First-principles data

reaction TaH3Cp2(g) + 4 SiHCl3(g) + 13/6 H2(g) → TaSi2(s) + 10/3 CH3CCH(g) + 2 SiCl2(g) + 8 HCl(g) | RPBE//rev-vdW-DF2 (remark: this method missed its lab check, putting depositions too far uphill) | ΔE_rxn (electronic): 11.29 eV | ΔG_rxn (200 °C, each gas at 1 bar): 6.19 eV | ΔG_rxn (300 °C, each gas at 1 bar): 5.15 eV | ΔG_rxn (400 °C, each gas at 1 bar): 4.13 eV
V_N near the Si3N4/Si(001) interface, a-Si3N4 side, 2.3 Å from interface 2, site with 3 Si nearest neighbors | HSE (remark: one site in one model; the carrier is trapped on other atoms nearby; its rebonding leaves an atom further out short of a bond; this method missed its lab check) | 29Si isotropic hyperfine interaction at the main spin-bearing atom, charge state 0: -464.1 MHz
clean GaAs(001)-c(4×4)β, reaction Te(C2H5)2(g) → TeC2H5* + C2H5* (dissociative adsorption) at the two atoms of one dimer (bare As and bare As), the dimer is the middle one of its block, 1.28 nm² cell | r2SCAN+rVV10 (remark: not checked against measurements) | adsorption energy prior to reaction, negative for binding: -0.69 eV | energy change on going from the separated reactants to the product: -0.19 eV
β-silicon nitride (No. 176), point defect Rh_Si, charge 0, spin 1/2, about Cs symmetry, nucleus: N with 3 Si at 1.72 Å, 4.41 Å from the atom with the most spin | r2SCAN on HSE06 geometries (remark: in a test radical the isotropic part was over 25% off the all-electron value) | isotropic ¹⁴N hfcc: 4.65 MHz | ¹⁴N anisotropic hyperfine constant b (A∥ = a + 2b): 1.08 MHz
gas-phase dissociative electron attachment e⁻ + TeCl(NEt2) → TeCl + NEt2⁻ | CCSD(T)//ωB97X-D3(BJ) (remark: not checked against measurements) | thermochemical onset at 0 K: 1.29 eV
amorphous In-Ga oxide (In:Ga = 1:2), O atom (bonded to 1 In and 2 Ga; 3.09 Å from the defect) at an O vacancy with two H 3.5 and 4.1 Å away (charge 0; as two H on metals; the missing O was bonded to 1 In and 2 Ga; the metals nearest to the vacant site are Ga at 2.0 Å, In at 2.0 Å, Ga at 2.3 Å, In at 3.0 Å and In at 3.5 Å) | r²SCAN (remark: not checked against measurements; a learned potential made the glass; with the core hole its sign may differ) | initial-state oxygen 1s core-electron binding energy minus its mean value in the film without defects: 0.02 eV | O 1s binding energy shift without final-state effects, relative to the same atom in the absence of the defect: -0.15 eV
amorphous Na2Si2O5, reaction Si-O + HF → Si-F + H-O of one molecule with one Si-O bond, at one 1.61 Å bond picked as typical, with the attacked Si bonded to 4 O, and the leaving O to 2 Si at an angle of 162° to the bond | PBE0-D3(BJ) on r2SCAN+rVV10 geometries (remark: a learned potential made the glass; leaves out any barrier to the bond's final parting; a higher saddle may lie on the way) | calculated gamma-point energy gap of the simulation cell at the TS geometry: 6.17 eV
the aqueous equilibrium [Pb(C2O4)(H2O)2] + C2O4²⁻ ⇌ [Pb(C2O4)2]²⁻ + 2 H2O, ligand, in any protonation state: oxalate | r2SCAN-D4/SMD//B3LYP-D4 with no outer waters (remark: the same calculation in ωB97M-V/SMD missed its lab check; the method's mean absolute error on like measurements is 10.1 log units) | log10 K_assoc at T = 25 °C: 8.5
diamond (carbon), point defect W_C, spin state with total moment 2 μB for defect charge 0 and 1 μB for defect charge -1 | HISS (remark: such values missed their lab check) | photoluminescence linewidth at 0 K for recombination of a conduction-band electron with the defect in charge state 0: 0.11 eV | photoluminescence linewidth at 0 K for recombination of a valence-band hole with the defect in charge state -1: 0.11 eV
anatase titania (No. 141), Ti-site vanadium, charge -1, spin 1, about C2v symmetry, nucleus: Ti with 6 O at 1.93 to 2.01 Å, 3.0 Å from the atom with the most spin, mean of 2 alike | DD-PBE0 on HSE06 geometries (remark: hardly checked against measurements for such a metal) | ⁴⁷Ti isotropic hyperfine coupling constant: -2.09 MHz | axial component of the ⁴⁷Ti hyperfine tensor, (A∥ − a_iso)/2: -0.13 MHz
zinc-blende GaSb (F-43m), Ga on Sb's site, net spin 1 μB at charge -1 and 0 μB at charge -2 | HISS | ΔQ (-1/-2): 2.19 amu^½ Å | largest atomic displacement between the -1 and -2 charge states: 0.10 angstrom
(100)-oriented Si0.5Ge0.5 (2×1 surface reconstruction, termination of 1 Cl/dimer atom), one impact of a neutral 50 eV Kr atom, normal incidence, impact parameter 0.53 Å to Cl (2.0 Å above the top) and 1.22 Å to Ge (at the top), slab at 0 K, depths below the host's highest atom, negative above it | r2SCAN molecular dynamics (remark: the slab is thin for this impact; one trajectory, not a mean) | projectile depth at 35.6 fs: -2.68 angstrom | projectile depth at 48.1 fs: -2.24 angstrom | projectile depth at 110 fs: -0.47 angstrom | projectile depth at 201.1 fs: -0.52 angstrom | projectile depth at 297.1 fs: -2.14 angstrom | projectile depth at 417.1 fs: -4.49 angstrom